Within transition-state theory on rev-vdW-DF2//r2SCAN+rVV10 (no better than guessing on published processes), the initial uptake of SiH2I2 after the inhibitor (dimethylamino)trimethylsilane (100 Pa; a full layer wherever it stays) on bare Cu(111) versus methylated amorphous SiO2 (a model of SiOCH), with 2.8 Si-CH3 and 1.4 OH per nm² (precursor at 10 Pa) (remark: this method missed its lab check on sticking probabilities; first steps on ideal surfaces, not a film's selectivity; one patch of a glass that a learned potential made; the slab may have a lower form; this approach missed its lab check on selectivity; uptake on Cu(111) may be too high; uptake on SiOCH may be too low) is found to have a decadic logarithm of the uptake rate ratio r(Cu(111))/r(SiOCH) at 250 °C of 14.0, a decadic logarithm of the uptake rate ratio r(Cu(111))/r(SiOCH) at 400 °C of 12.0 and a decadic logarithm of the uptake rate ratio r(Cu(111))/r(SiOCH) at 550 °C of 10.6.